{"compound": "Mg4Cd2Te5Se", "space_group": "P1", "method": "HSE", "remark": "doubtful: it includes the strain energy of another functional's geometry", "energy of mixing ΔE_mix (reference states: Mg2CdTe3 and Mg2CdSe3, both in space group Cc) [meV atom⁻¹]": 12.21}